Hf(NMe2)4 adsorbed on bare monoclinic HfO2(-111) (coverage 0.76 per nm², intact) was studied in HSE06-D3//r2SCAN+rVV10 (remark: not checked against measurements), where its E_ads (negative for stable adsorption) equals -4.05 eV.